PbMo₂O₁₁Se₂(100) in P1̄ was studied in r²SCAN+rVV10, where its ionization potential equals 7.37 eV.